[r2SCAN] cubic lanthana (Ia3̄), Cl interstitial (remark: the guest may have taken a host atom's site): distance from the Cl atom to its nearest neighbour, La (charge -1) = 2.62 Å
[r2SCAN ΔSCF on r2SCAN+rVV10 geometries] ZnO(0001) (wurtzite, hydroxylated, 5.6 bridging OH/nm²), surface Zn atom (bonded to 4 O; 1.2 Å below the adsorbate-free surface's top heavy atom; one of 4 alike) beside reacted SiH2Cl2 (split into ClH2Si (on O) and Cl (on Zn)), coverage = 0.92/nm2 (remark: its lab check passed, but had no case like this; the slab has an unscreened polarization field; the slab's own field lowers the top's lines by roughly 0.2 eV against the substrate's; other products may be lower): core-level Zn 2p3/2 binding-energy shift (relative to the substrate's own line) = 0.31 eV, initial-state part of the Zn 2p3/2 shift (relative to the substrate's own line) = 0.11 eV
[HSE06 on r2SCAN geometries] amorphous In-Ga oxide (In:Ga = 1:2), O atom (bonded to 1 In and 2 Ga; 3.38 Å from the defect) at interstitial H (charge +1; as a hydroxyl; nearest metals Ga at 2.4 Å, In at 2.6 Å, Ga at 3.1 Å, Ga at 3.2 Å and In at 3.2 Å) (remark: such values missed their lab check; a learned potential made the glass; includes a lasting rearrangement of the glass): quadrupole coupling C_Q of ¹⁷O = 5.61 MHz
[PBEsol on HSE06 geometries] orthorhombic hafnia (HfO₂) (Pca2₁), Y dopant on a Hf site, charge +1, spin 1, about C1 symmetry, nucleus: O with 2 Hf at 2.02 to 2.12 Å and 1 Y at 2.41 Å, 2.33 Å from the atom with the most spin (remark: a lower, rearranged state exists; the defect's images may have set the spin's place; the electron may be partly the host's own): isotropic ¹⁷O hyperfine coupling a = -12.3 MHz, axial ¹⁷O hyperfine coupling b (A∥ = a + 2b) = -25.7 MHz, quadrupole coupling eQVzz/h of ¹⁷O = -5.08 MHz, net spin on the atom (in its Voronoi cell) = 0.346 electrons
[PBEsol on rescaled r2SCAN geometries] TiSi2 (Fddd), free-standing 0.62 nm thick (010) film, with a the shortest axis and c the longest, 9 atomic layers, both faces Si-terminated and cut 0.72 Å above the next Ti layer, with 4.9 F atoms/nm² adsorbed in an ordered layer on the top face, 300 K, current along [10-1] (remark: not checked against measurements): ballistic conductance per width = 1.88 G₀/nm, ballistic conductance per cross-sectional area = 0.236 ×10¹⁵ S/m², ratio to the bulk's ballistic conductance per area = 0.403, ratio to the bulk's conductivity (at the same constant relaxation time) = 0.160, ratio to the clean film's ballistic conductance (along the same crystal direction) = 0.516
[r2SCAN+rVV10] pristine AlN(101̄0), reaction NH2N(CH3)2(g) → NH2* + N(CH3)2* (dissociative adsorption; NH2 goes to the N atom and N(CH3)2 to the Al atom) at two top atoms that face each other across a trough (bare Al and bare N), 1.23 nm² surface cell (remark: not checked against measurements): adsorption energy before reaction (negative if bound) = -2.83 eV, reaction energy (from the separated reactants to the product) = -1.12 eV
[optB86b-vdW on r2SCAN geometries] cubic tungsten (W) (Pm3̄n), substitutional Mo, lowest-energy inequivalent site (remark: not checked against measurements): solution energy (against bulk Mo) = 0.07 eV
[r2SCAN+rVV10] bare molybdenum (110) substrate, band of the O-C stretch of CH3 bonded to O (one mode per cell) at the reacting site before the step OMe* → H2C=O* + H* (earlier: OMe is adsorbed alone), 1.1 nm² supercell (remark: such values missed their lab check in r2SCAN+rVV10): harmonic wavenumber = 1005 cm-1, harmonic wavenumber with D in place of H = 992 cm-1
[transition-state theory on HSE06-D3(BJ)//r2SCAN+rVV10 with a ωB97M-V cluster correction] α-cristobalite SiO2(101) with 4.9 single silanols per nm², reaction O-Ti(OMe)3* + H2O → O-Ti(OH)(OMe)2* + MeOH (co-reactant's ligand exchange; following O-H* + Ti(OMe)4 → O-Ti(OMe)3* + MeOH; the grafted Ti is bonded to one O and one OH of the surface), 1.63 nm² cell (remark: r2SCAN+rVV10 missed its lab check on barriers; the products lie above the transition state): log10 of the rate constant of crossing the barrier in s⁻¹ (from the adsorbed state, 400 °C) = 9.2
[rev-vdW-DF2] single Cl atom on CoAl(110) (Al/Co termination) with 5.5 preadsorbed C₂H₅ per nm², 0.91 nm² surface supercell (remark: the layer rearranges into a higher form than its reference, and a lower one may exist; the search may have missed a lower arrangement of the layer): shortest bond from adsorbate Cl to surface Co = 2.33 Å, shortest bond from adsorbate Cl to surface Al = 2.40 Å
[RPBE//r2SCAN+rVV10] rearranged form of fluorinated α-Al2O3(1-102), with terminal F and bridging F, after replacing 3.3 O per nm² by 2 F each, surface unit cell of 1.22 nm² (remark: a rebuilt layer, which a real surface needn't reach): shift of the vacuum level from the unmodified surface (against the potential deep in the slab) = 0.47 eV
[r2SCAN+rVV10] MoF₆ on Ge(100)-(2×1) where every dimer carries one OH on one atom and one H on the other, the OH always on the same side of the row, adsorbed without dissociation, 0.78/nm² (remark: not checked against measurements; the gap nearly closes, so it's sensitive to the cell and method): adsorption energy (negative if bound) = -0.94 eV
[B3LYP-D4/C-PCM with no outer waters] [Ba(C₆H₅O₇)(OH)(H₂O)₆]²⁻ dissolved in water, distorted bicapped square antiprismatic, singlet, ligand bound by 1 alcohol OH and 2 carboxyl O, protonated at coordinated alcohol O; ligand, in any protonation state: citrate: highest harmonic wavenumber = 3828 cm-1
[G0W0@ωB97X-D3(BJ)//ωB97X-D3(BJ)] gaseous Zr(NH2)(NMe2), name: amido(dimethylamido)zirconium (remark: not checked against measurements; a ground state's spin is unsure; spin-contaminated): binding energy of occupied level 13 (counted from the highest, with levels of like energy grouped) = 23.0 eV, binding energy of occupied level 14 (counted from the highest, with levels of like energy grouped) = 25.3 eV, binding energy of occupied level 15 (counted from the highest, with levels of like energy grouped) = 27.1 eV, binding energy of occupied level 16 (counted from the highest, with levels of like energy grouped) = 36.0 eV
[r2SCAN] cubic boron arsenide, C dopant on an As site paired with a H interstitial, charge -1, C3v symmetry, local vibrational mode: the 2nd highest of 7 found about its light atoms, a bend or wag of H across its bond to B, 2-fold degenerate (remark: further local modes may be missing): harmonic wavenumber = 904 cm-1, harmonic wavenumber (64-site cell, one k-point) = 915 cm-1
[DD-PBE0 on HSE06 geometries] zinc-blende gallium(III) arsenide, N dopant on an As site paired with a Se dopant on an As site, charge 0, spin 1/2, about Cs symmetry, nucleus: Ga with 1 N at 2.07 Å and 3 As at 2.49 to 2.50 Å, 3.29 Å from the atom with the most spin (remark: this charge is never the stable one; the cell is far too small for this state): net spin on the atom (in its Voronoi cell) = 0.028 electrons
[HISS] Al_Hf point defect close to the interface of amorphous HfO₂ on amorphous Al₂O₃, at a depth of 1.1 Å in amorphous HfO₂ from interface 2, 6-fold coordinated by O (remark: one site in one model; includes a wider rearrangement of the stack; involves a charge at which the stack's own anions bond to each other; not converged with the cell's size; the same calculation in HSE06 missed its lab check): transition level above valence band of amorphous HfO2 (+1/-1) = 1.62 eV
[PBEsol on r2SCAN+rVV10 geometries] a shorted capacitor of polar (Pca21) ZrO2 (001) between W-ended WN(0001) electrodes, 8 cation planes thick, NiAs-type WN strained to fit the film, abrupt single-domain model, polarization counted from cubic fluorite (remark: the same calculation in r2SCAN+rVV10 missed its lab check; the electrode is strained by up to 6.8%; includes any change in the interface's bonding): change in the electron barrier on polarization switching (pointing away from the electrode minus toward it) = -0.20 eV
[RPBE//rev-vdW-DF2] reaction Rh(EtCp)(chd)* → Rh(EtCp)* + chd* on Rh(211), chd: 1,3-cyclohexadiene (remark: an adsorbate's ring lies on the surface, and has nearly left its metal; DFT didn't follow the whole path): activation barrier from the adsorbed reactant = 0.04 eV
[ωB97X-D3(BJ)] the gas-phase oxidative addition Rh(hfac)(CO) + N2H4 → Rh(hfac)(NH2)2(CO), hfac: hexafluoroacetylacetonate (remark: spin-contaminated): activation entropy at 298 K and 1 bar (from separated reactants, singlet path) = -171.6 J/(mol K), zero-point contribution to the activation enthalpy (from separated reactants, singlet path) = -4.8 kJ/mol
[r2SCAN on r2SCAN+rVV10 geometries] bare β-Si3N4(0001), C atom (in C12H9Co2O6; bonded to O and Co, and to N of the surface; one of 2 alike) of reacted dicobalt hexacarbonyl tert-butylacetylene (split into C12H9Co2O6 (on N and Si) and H (on N)), coverage 0.67 per nm² (remark: the surface is metastable, as it has a lower form; other products may be lower): Bader charge of C (ground state) = 1.03 e, range of the initial-state C 1s shifts over the like atoms (highest less lowest) = 0.10 eV
[harmonic transition-state theory on r2SCAN+rVV10//rev-vdW-DF2] the reaction Ru(CH3C(CH2)CHC(CH2)CH2)(dmpd)* → Ru(dmpd)* + CH3C(CH2)CHC(CH2)CH2* on Ru(10-15), dmpd: 2,4-dimethylpentadienyl (remark: the same calculation in rev-vdW-DF2 missed its lab check on barriers; only an estimate, as no saddle converged): log10 of the forward rate constant in s⁻¹ (200 °C) = 5.8, log10 of the forward rate constant in s⁻¹ (300 °C) = 7.2, log10 of the forward rate constant in s⁻¹ (400 °C) = 8.1, log10 of the backward rate constant in s⁻¹ (300 °C, per site at unit coverages) = -1.4
[r2SCAN on r2SCAN+rVV10 geometries] a-InGaZnO₄ functionalized with OH at 6.9 groups/nm², surface O atom (bonded to Ga and In, and to Zr of the adsorbate; 0.5 Å below the adsorbate-free surface's top heavy atom) beside the adsorbed product of the step O-H* + O-Zr(C5H5)(NMe2)2* → (O)2Zr(C5H5)(NMe2)* + HNMe2 (earlier: ZrCp(NMe2)3 binds at O-H and loses NMe2 as HNMe2), coverage = 0.86/nm2 (remark: one small patch, and a learned potential made the glass; the surface is metastable, as it has a lower form; the product may have lower forms): Bader charge of O (ground state) = -1.28 e, Bader charge of O (with the core hole, counting its charge) = -0.79 e
[r2SCAN] an N dangling bond (backed by two Si) with added H near the interface of SiO2 on Si3N4 (model 2), 1.6 Å into the amorphous Si3N4 from interface 2 (remark: one site in one model; a lower structure may be missing; not checked against measurements): binding energy (positive if bound) relative to a free H atom (charge 0 before and after) = 4.83 eV, binding energy (positive if bound) relative to a free H atom (Fermi level at the VBM of amorphous Si3N4) = 4.83 eV, binding energy (positive if bound) relative to a free H atom (Fermi level at mid-gap of amorphous Si3N4) = 3.57 eV, binding energy (positive if bound) relative to a free H atom (Fermi level at the CBM of amorphous Si3N4) = 1.80 eV
[DD-r2SCAN] zinc-blende silicon carbide, N interstitial, spin magnetic moments of 1 and 0 μB in charge states +2 and +1, respectively (remark: the spin is unsure; a lower electronic state was found): mass-weighted displacement ΔQ between the charge states (+2/+1) = 0.93 amu^½ Å, largest displacement of an atom between the charge states (+2/+1) = 0.09 Å
[optB88-vdW//rev-vdW-DF2] the reaction SiH3SiH2SiH2* → SiH3SiH2* + SiH2* on Mo/Si-terminated tetragonal MoSi2(110) (remark: not checked against measurements; a bond is so stretched that an adsorbate may be little more than its pieces; an adsorbate has partly split): reaction energy (each species adsorbed separately) = -0.23 eV
[r2SCAN] bixbyite indium(III) oxide (Ia3̄), Zr dopant on an In site paired with interstitial O, charge -1, C1 symmetry, local vibrational mode: the 2nd highest of 5 (remark: its lab check passed, but had no case like this): isotope shift of the harmonic wavenumber (¹⁸O in place of ¹⁶O at the defect's O) = -4.2 cm-1
[PBEsol on r2SCAN geometries] one Mn interstitial in porous carbon-doped oxide (SiCOH) with a methyl-to-Si ratio of 2/3, EF halfway between the valence and conduction band edges (remark: not checked against measurements; the glass is a bond-switching model; a higher charge may be more stable; no lower charge was tried): most stable charge state = 0.00 e
[r2SCAN+rVV10] clean InP(111)A-2×2, reaction Zn(CH3)2(g) → ZnCH3* + CH3* (dissociative adsorption; ZnCH3 goes to the P atom and CH3 to the In atom) at two bonded surface atoms (bare In and bare P), 1.80 nm² cell: zero-point correction to the activation barrier (from the adsorbed state) = 0.00 eV, zero-point correction to the transition-state energy (relative to the separated reactants) = 0.02 eV, zero-point correction to the adsorption energy before reaction = 0.03 eV, zero-point correction to the reaction energy (from the separated reactants to the product) = 0.04 eV
[r2SCAN on HSE06 geometries] monoclinic ZrO2 (P21/c), Ge on Zr's site next to Sr on Zr's site, charge -1, spin 1/2, about C1 symmetry, nucleus: Ge with 6 O at 1.85 to 2.05 Å, part of the defect, 2.92 Å from the atom with the most spin (remark: this charge is never the stable one): quadrupole coupling eQVzz/h of ⁷³Ge = 8.87 MHz, net spin on the atom (in its Voronoi cell) = -0.005 electrons
[PBEsol] Σ7(321)[1̄11] symmetric tilt GB of CsCl-type RuAl with Mn replacing Al, with 1.0 solute atoms per square nanometre (remark: the solute's site lies off the boundary plane): magnetic moment of the Mn solute = 2.54 μB
[r2SCAN molecular dynamics] tungsten disulphide (WS₂), S knock-on, 2H stacking, CN = 3 (W), 150-atom cell, 0 K, cell parameters from r2SCAN+rVV10, launched in the [-0.18 -0.82 1 0.12] direction, 50° off the nearest bond, miss distance 0.8 Å from the W atom 3.9 Å in front, one MD trajectory, 11.9 eV PKA: kinetic energy of the struck atom (at 3.98 fs) = 11.13 eV, kinetic energy of the struck atom (at 5.36 fs) = 10.52 eV, kinetic energy of the struck atom (at 8.24 fs) = 8.86 eV, kinetic energy of the struck atom (at 13.16 fs) = 5.99 eV, kinetic energy of the struck atom (at 19.18 fs) = 4.08 eV, kinetic energy of the struck atom (at 26.4 fs) = 2.86 eV